Simulation summary

1. Ag2CdSiTe4 in No. 121, temperature: 300, bands: hse06, carriers: holes, doping: 19: phonons at Γ and the response to a field (r²SCAN+rVV10) static permittivity, as AMSET was given it 11.7, polar phonon's effective energy 18 meV
2. AgPtO2 in No. 10: HSE06 computed band gap 1.8 eV